DFT results

Compound; Space group; Functional; E_form [eV per atom]; experiment
Fe1 O6 Ta1 Ti1; Ima2; r²SCAN+U; -2.76; -
In3 N4 Zn3; R3m; DFT-r2SCAN; 0.00; -
MnSiO3; P21/c; r²SCAN+U; -2.71; MnSiO3 (rhodonite, P-1): formation enthalpy = -1320.9 kJ/mol (298.15 K)
BaFeSi3O9; Ama2; r²SCAN+U; -2.77; -
MgZnAl4O8; F-43m; DFT-r2SCAN; -3.08; -
Bi4 In6 S18 Sb1 Tl1; Pm; HSE06+D3; -0.54; -
F2 Hf1 O2 Rb2; I4/mmm; DFT-r2SCAN; -3.23; -
Na3InTe2; Pn-3m; r²SCAN+rVV10; -0.80; -
Ti13Mo4Pt15N6; Pm-3m; DFT-r2SCAN; -1.00; -
Ag1 Mo1 O56 Ti15 Y15; R-3m; DFT-r2SCAN; -3.51; -
F5 Rb1 Si1; R3m; r²SCAN+rVV10; -3.40; -
Nb1 Rh1; Pmma; DFT-r2SCAN; -0.45; -
chalcopyrite magnesium silicon phosphide; -; DFT-r2SCAN; -0.53; -
NaBiHf2O6; R3; DFT-r2SCAN; -2.87; -
Ag7 Eu1 In7 Se4 Te12 Zn1; P1; r²SCANh; -0.52; -
MgV2O6 (magnesium metavanadate); C2/m; PBE0; -2.55; formation enthalpy = -2208.3 kJ/mol (298 K)